Li2NdDyO2Se2 in P4mm was studied in r2SCAN shifted to the HSE06 gap, where its refractive index at long wavelengths equals 2.25, its electronic permittivity equals 5.06, its refractive index at 589 nm equals 2.34, its birefringence at long wavelengths equals 0.092, its birefringence at 589 nm equals 0.107 and its Abbe number equals 20.
Within r2SCAN shifted to the HSE06 gap, CuO6RhSr3 in C2/c, monoclinic is found to have a refractive index at long wavelengths of 2.40, an electronic permittivity of 5.76, a birefringence at long wavelengths of 0.523, a birefringence at 589 nm of 1.231, an onset of direct absorption at 1 per μm of 1.65 eV and a calculated onset above band gap of 0.13 eV.
Within r2SCAN+U+rVV10 shifted to the HSE06 gap, Cl6CoRbRu in C2, monoclinic is found to have a refractive index at long wavelengths of 1.83, an electronic permittivity of 3.35, a refractive index at 589 nm of 1.92, a birefringence at long wavelengths of 0.080, a birefringence at 589 nm of 0.138 and an onset of direct absorption at 1 per μm of 2.23 eV.
BrFTl in Pm, monoclinic was studied in r2SCAN+rVV10 shifted to the HSE06 gap, where its refractive index at long wavelengths equals 2.07, its electronic permittivity equals 4.30, its refractive index at 589 nm equals 2.20, its birefringence at long wavelengths equals 0.128, its birefringence at 589 nm equals 0.179 and its onset of direct absorption at 1 per μm equals 2.74 eV.
Ba2MnO6U in Fm-3m, cubic was studied in r2SCAN+U shifted to the HSE06 gap, where its refractive index at long wavelengths equals 2.14, its electronic permittivity equals 4.56, its refractive index at 589 nm equals 2.22, its onset of direct absorption at 1 per μm equals 3.15 eV, its calculated onset above band gap equals 0.84 eV and its onset of direct absorption at 10 per μm equals 3.87 eV.
Within r2SCAN shifted to the HSE06 gap, AgH3NaRb in P21/m, monoclinic is found to have a refractive index at long wavelengths of 1.83, an electronic permittivity of 3.35, a refractive index at 589 nm of 1.92, a birefringence at long wavelengths of 0.161, a birefringence at 589 nm of 0.226 and a Abbe number of 12.
KCu2VCl8 in P-1 was studied in r2SCAN+rVV10 shifted to the HSE06 gap, where its refractive index at long wavelengths equals 2.50, its electronic permittivity equals 6.26, its refractive index at 589 nm equals 1.86, its birefringence at long wavelengths equals 0.677, its birefringence at 589 nm equals 0.544 and its onset of direct absorption at 1 per μm equals 0.88 eV.
Within r2SCAN shifted to the HSE06 gap, CGaN5Sr4 in P21/c, monoclinic is found to have a refractive index at long wavelengths of 2.20, an electronic permittivity of 4.83, a refractive index at 589 nm of 2.32, a birefringence at long wavelengths of 0.181, a birefringence at 589 nm of 0.197 and an onset of direct absorption at 1 per μm of 3.15 eV.
Within r2SCAN shifted to the HSE06 gap + spin-orbit coupling, LaO6PaSr2 in P21/c, monoclinic is found to have a refractive index at long wavelengths of 1.90, an electronic permittivity of 3.59, a refractive index at 589 nm of 1.92, a birefringence at long wavelengths of 0.023, a birefringence at 589 nm of 0.024 and a Abbe number of 45.
Within r2SCAN+rVV10 shifted to the HSE06 gap, AuPSSe2Tl in C2/m, monoclinic is found to have a refractive index at long wavelengths of 2.78, an electronic permittivity of 7.75, a refractive index at 589 nm of 3.09, a birefringence at long wavelengths of 0.029, a birefringence at 589 nm of 0.122 and an onset of direct absorption at 1 per μm of 2.31 eV.
Rb3Li2UCl9 in P-3m1 was studied in r2SCAN+U shifted to the HSE06 gap, where its refractive index at long wavelengths equals 1.66, its electronic permittivity equals 2.76, its refractive index at 589 nm equals 1.68, its birefringence at long wavelengths equals 0.007, its birefringence at 589 nm equals 0.008 and its Abbe number equals 39.
Within r2SCAN+rVV10 shifted to the HSE06 gap, BeMnRb2S4 in Fddd, orthorhombic is found to have a refractive index at long wavelengths of 2.26, an electronic permittivity of 5.10, a refractive index at 589 nm of 2.21, a birefringence at long wavelengths of 0.321, a birefringence at 589 nm of 1.229 and an onset of direct absorption at 1 per μm of 1.57 eV.
DyN4Sm2Y in P2/m, monoclinic was studied in r2SCAN shifted to the HSE06 gap, where its refractive index at long wavelengths equals 3.25, its electronic permittivity equals 10.5, its refractive index at 589 nm equals 2.83, its birefringence at long wavelengths equals 0.017, its birefringence at 589 nm equals 0.012 and its onset of direct absorption at 1 per μm equals 1.01 eV.
AsCuLi2O4 in Pmn21, orthorhombic was studied in r2SCAN shifted to the HSE06 gap, where its refractive index at long wavelengths equals 1.82, its electronic permittivity equals 3.30, its refractive index at 589 nm equals 1.87, its birefringence at long wavelengths equals 0.015, its birefringence at 589 nm equals 0.020 and its onset of direct absorption at 1 per μm equals 2.86 eV.
Within r2SCAN+U shifted to the HSE06 gap, BiCoO6Sr2 in I4/m, tetragonal is found to have a refractive index at long wavelengths of 2.33, an electronic permittivity of 5.45, a refractive index at 589 nm of 2.57, a birefringence at long wavelengths of 0.164, a birefringence at 589 nm of 0.239 and an onset of direct absorption at 1 per μm of 2.64 eV.
I6InNpTl2 in R3, rhombohedral was studied in r2SCAN+rVV10 shifted to the HSE06 gap, where its refractive index at long wavelengths equals 2.10, its electronic permittivity equals 4.42, its refractive index at 589 nm equals 2.19, its birefringence at long wavelengths equals 0.028, its birefringence at 589 nm equals 0.028 and its Abbe number equals 16.